| Crystal | Symmetry | Case | Method | Result |
|---|---|---|---|---|
| monoclinic Ga3In3P4Sb2 | Cm | -0.8% biaxial strain in the (001) plane | DFT (r2SCAN) | distance from Sb to its farthest first-shell neighbor 2.813 Å; ε_zz (z normal to the (001) plane) 0.616 % |
| monoclinic As3CdGeIn2Sb | Cm | +1.5% uniaxial strain along [010] | DFT (r2SCAN) | distance from Sb to its farthest first-shell neighbor 2.808 Å; average lateral strain -0.436 % |
| orthorhombic Al2As3Ga2Sb | Cmm2 | +1% uniaxial strain along [010] | hybrid DFT (HSE06) | distance from Sb to its farthest first-shell neighbor 2.612 Å; average lateral strain -0.233 % |
| orthorhombic Al3PSb2 | Imm2 | +4.5% biaxial strain in the (001) plane | DFT (r2SCAN) | distance from Sb to its farthest first-shell neighbor 2.731 Å; ε_zz (z normal to the (001) plane) -4.541 % |